DFT results

Compound  Symmetry  Case  Theory  Result
Sc5Y3O4  C2  -  r2SCAN  density of states within about 0.4 eV of the Fermi level 0.620 states/eV per atom; highest zone-centre vibration of the computed cell 463.3 cm⁻¹; energy of mixing from Sc2O and Y2O in the I41/amd structure 47.67 meV/atom
NbCs2F4  I4/mmm  on the lattice of Cs2VF4  r²SCAN+D3(BJ)  density of states within about 0.4 eV of the Fermi level 0.680 states/eV per atom
PtRuCa2O6  C2/m  -  LDA  density of states within about 0.4 eV of the Fermi level 0.370 states/eV per atom; spin polarisation near the Fermi level -6.24 %; largest spin moment on one atom 1.005 μB
TiSi  P21/m  -  HSE06  density of states within about 0.4 eV of the Fermi level 0.321 states/eV per atom
GaFe2Zr2  C2/m  -  PBEsol  density of states within about 0.4 eV of the Fermi level 0.922 states/eV per atom; highest zone-centre vibration of the computed cell 315.7 cm⁻¹
Pt5Rh  P2/m  -  optB86b-vdW  density of states within about 0.4 eV of the Fermi level 1.582 states/eV per atom
Pb6S5  C2/m  -  revTPSS  density of states within about 0.4 eV of the Fermi level 0.188 states/eV per atom
Ag6Mg4SrBa  P6/mmm  +1.5% biaxial strain in the (10-10) plane  r2SCAN  density of states within about 0.4 eV of the Fermi level 0.444 states/eV per atom; mean in-plane stress, positive in tension 1.361 GPa
Co2MoMn  P4/mmm  -  PBEsol  density of states within about 0.4 eV of the Fermi level 0.876 states/eV per atom; spin polarisation near the Fermi level 0.69 %; highest zone-centre vibration of the computed cell 283.9 cm⁻¹; largest spin moment on one atom 1.419 μB; energy of mixing from MoCo and MnCo in the P4/mmm structure -43.28 meV/atom
Sc2C  R-3m  -  LDA (VWN)  density of states within about 0.4 eV of the Fermi level 0.799 states/eV per atom
ScFePt2  C2/m  -  PBEsol  density of states within about 0.4 eV of the Fermi level 0.789 states/eV per atom; spin polarisation near the Fermi level -77.10 %; largest spin moment on one atom 2.701 μB
In3AlCd2Y6  I4mm  -  r²SCAN-L  density of states within about 0.4 eV of the Fermi level 0.636 states/eV per atom